Computed values

formula & system & functional & remark & result \\
\hline
splitting of surface-bound N₂H₄ into 2 surface-bound NH₂ fragments on the (110) face of molybdenum already carrying 4.5 N(CH₃)₂ per square nanometer & surface cell area 1.12 nm² & RPBE//rev-vdW-DF2 & the layer rearranges into a higher form than its reference, and a lower one may exist; the barrier may be too high, as the path starts above the reactants' lowest state & ETS − E(separately adsorbed products) 3.51 eV \\
bond-breaking step N₂O* → N₂* + oxygen adatom on iridium (111) with a preadsorbed CO density of 7.8 nm⁻² & surface cell area 1.03 nm² & r2SCAN+rVV10//rev-vdW-DF2 & the same calculation in rev-vdW-DF2 missed its lab check on clean surfaces' barriers & ETS − E(separately adsorbed products) 2.21 eV; Ea,app (from the gas-phase reactant) -0.38 eV; ΔETS relative to the clean surface (gas-phase reference for both) 0.31 eV \\
reaction SiH₃CH₃* → SiH₂CH₃* + H* on Si-terminated tetragonal MoSi₂(112) precovered with 4.0 N(CH₃)₂ per nm² & surface cell area 1.24 nm² & RPBE//rev-vdW-DF2 & the barrier may be too high, as the path starts above the reactants' lowest state; the saddle has no imaginary mode on a rigid slab; the barrier may be too low, as DFT didn't follow the whole path & ETS − E(separately adsorbed products) 1.53 eV; Ea,app (from the gas-phase reactant) 2.04 eV \\
reaction cyclo[C(CHCH2)CHCHCHCH]* → cyclo[C(CCH2)CHCHCHCH]* + H* on Ru/Si-terminated CsCl-type RuSi(110) precovered with 14.4 Si per nm² & surface cell area 0.97 nm² & optB88-vdW//rev-vdW-DF2 & the same calculation in rev-vdW-DF2 missed its lab check on clean surfaces' barriers; the surface itself rearranges; the barrier may be too high, as the path starts above the reactants' lowest state; the layer rearranges into a higher form than its reference, and a lower one may exist & ETS − E(separately adsorbed products) 1.49 eV \\